At the HISS level, V2In (I4/mmm) (+3% uniaxial strain along [001]) shows a mean atomic volume of 15.8 Å³ per atom.